Calculated properties

At the r2SCAN+rVV10 level, Sr2U3S8 [C2/m] shows a magnetic moment of 0.46 μ_B/atom.
According to r2SCAN+U, manganese dinitrate [Pa3̄] has a magnetic moment of 0.00 μ_B/atom.
According to r2SCAN+rVV10, Rb2YPaSe4 [P2/m] has a magnetic moment of 0.00 μ_B/atom.
At the r2SCAN+rVV10 level, SnMgNaCl₆ [P3̄1c] shows a magnetic moment of 0.11 μ_B/atom.
According to r2SCAN+U, Ni3Ti2Te3O16 [Cm] has a magnetic moment of 0.00 μ_B/atom.
According to r2SCAN+rVV10, RaCe2S3 [P-3m1] has a magnetic moment of 0.00 μ_B/atom.
According to r2SCAN+rVV10, C₂₆H₃₂Cl₂N₄NiO₂ [P1̄] has a magnetic moment of 0.03 μ_B/atom.
According to r2SCAN+U, Mn₂O₃F [Cmcm] has a magnetic moment of 1.17 μ_B/atom.
At the r2SCAN level, NbSrF₆ [R3̄m] shows a magnetic moment of 0.12 μ_B/atom.
According to r2SCAN, MoNi₃Te₄ [P4̄3m] has a magnetic moment of 0.21 μ_B/atom.
At the r2SCAN level, NiTlIO₆ [P312] shows a magnetic moment of 0.00 μ_B/atom.
At the r2SCAN+U level, Cu2FeO2(BO3) [P1] shows a magnetic moment of 0.00 μ_B/atom.